We ran HSE06 on the tungsten–hydrogen complex ($\mathrm{W_{Hf}}$–$\mathrm{H_{i}}$) in ordered Hf$_{0.5}$Zr$_{0.5}$O$_{2}$ (#7) (polar orthorhombic phase, Hf and Zr in alternate (001) planes, charge -2, spin 1/2, about C1 symmetry, nucleus: Hf with 7 O at 2.03 to 2.31 Å, 3.83 Å from the atom with the most spin) (remark: hardly checked against measurements for such a metal; the isotropic part lacks core polarization) and found that its isotropic component of the ¹⁷⁷Hf hyperfine tensor is 2.75 MHz and its dipolar ¹⁷⁷Hf hyperfine coupling constant T (A∥ = a$_{iso}$ + 2T) is 0.13 MHz.
We ran HSE06 on the aluminum–titanium complex ($\mathrm{Al_{Hf}}$–$\mathrm{Ti_{Hf}}$) in hafnium(IV) oxide (#29) (charge 0, spin 1/2, about C1 symmetry, nucleus: Hf with 7 O at 2.02 to 2.26 Å, 2.23 Å from the atom with the most spin) (remark: a lower, rearranged state exists; the electron may be partly the host's own; the isotropic part lacks core polarization) and found that its isotropic component of the ¹⁷⁷Hf hyperfine tensor is -10.8 MHz and its dipolar ¹⁷⁷Hf hyperfine coupling constant T (A∥ = a$_{iso}$ + 2T) is -0.33 MHz.
When the gallium–hafnium complex ($\mathrm{Ga_{Al}}$–$\mathrm{Hf_{Al}}$) in theta-aluminum(III) oxide (charge 0, spin 1/2, on the Al site with 4 O at a mean 1.77 Å and the Al site with 6 O at a mean 1.93 Å, about C1 symmetry, nucleus: Hf with 6 O at 2.02 to 2.25 Å, part of the defect and with the most spin) is calculated with r²SCAN on HSE06 geometries (remark: hardly checked against measurements for such a metal; this charge is never the stable one; the orbital term is left out, and may be large; the isotropic part lacks core polarization), the isotropic component of the ¹⁷⁷Hf hyperfine tensor is 205 MHz and the dipolar ¹⁷⁷Hf hyperfine coupling constant T (A∥ = a$_{iso}$ + 2T) is 7.73 MHz.
We ran HSE06 on the silicon–titanium complex ($\mathrm{Si_{Hf}}$–$\mathrm{Ti_{Hf}}$) in hafnium(IV) silicate (#141) (charge -1, spin 1/2, about Cs symmetry, nucleus: Hf with 8 O at 2.13 to 2.33 Å, 3.47 Å from the atom with the most spin) (remark: hardly checked against measurements for such a metal; the isotropic part lacks core polarization) and found that its isotropic component of the ¹⁷⁷Hf hyperfine tensor is 11.9 MHz and its dipolar ¹⁷⁷Hf hyperfine coupling constant T (A∥ = a$_{iso}$ + 2T) is 0.48 MHz.